DFT results

According to PBEsol, RhP (#62) has an electrical resistivity at 300 K of 64.5 uOhm cm. According to r²SCAN, LaCoGe3 (#107) has an electrical resistivity at 300 K of 26.1 uOhm cm.